Calculated properties

Formula; Symmetry; Case; Functional; Remark; Chemical ordering energy from a cluster expansion fitted to a machine-learning potential and rescaled to DFT [meV atom⁻¹]
Ba₃Fe₄Zn₂As₄P₂; #139; pair: As P; PET-OMATPES, in a cluster expansion on structures that the potential relaxed and DFT didn't; from a poor fit and not scaled to DFT; -7